DFT results

According to LAK on r2SCAN geometries, an O atom (bonded to 3 In and 1 Zn at 2.08 to 2.16 Å) in non-crystalline InGaZnO4 (defect-free, quenched sample 3) (remark: such values missed their lab check; a learned potential made the glass) has a C_Q (e²qQ/h) of ¹⁷O of 1.04 MHz.